[HSE06 hybrid DFT] BiInS2 (P2_1/m, #11): calculated min. direct gap = 0.22 eV
[HSE06 hybrid DFT] Ge3As2Se6 (R-3m): calculated min. direct gap = 0.53 eV, calculated band gap with SOC = 0.47 eV
[HSE06 hybrid DFT] K3O6Sb2Y (P-3m1, #164): calculated min. direct gap = 4.31 eV
[HSE06 hybrid DFT] AgPSe3 (C2/m, #12): calculated min. direct gap = 1.78 eV, calculated band gap with SOC = 1.55 eV